* GeInSbSe [P3m1], constrained to the GeGaSbSe lattice: TPSSh calculated band-gap energy 0.53 eV